Compound; Space group; System; Theory; Remark; Result
monoclinic Na4Al3GaP4H4; Cm, no. 8; -; PET-MAD-S 1.6+D3(BJ) (machine-learned potential); -; formation enthalpy -0.56 eV atom⁻¹
orthorhombic Ga2Al3As3Sb2; Imm2, no. 44; -; r2SCAN+SOC; -; hole eff. mass (directional harmonic avg.) 0.168 mₑ
Mn2CoGe; F-43m; Ta substituting for Co, 1 in 8; PBEsol; doubtful; "DOS within ~0.4 eV of EF 0.813 states/eV per atom; spin polarization near EF 45.13 %; total spin magnetic moment of the cell 20.18 μ_B; largest atomic spin magnetic moment 2.650 μ_B"
PtPdTe3S; -; Ni substituting for Pt in a sheet, 1 in 4; r2SCAN; -; DOS within ~0.4 eV of EF 0.409 states/eV per atom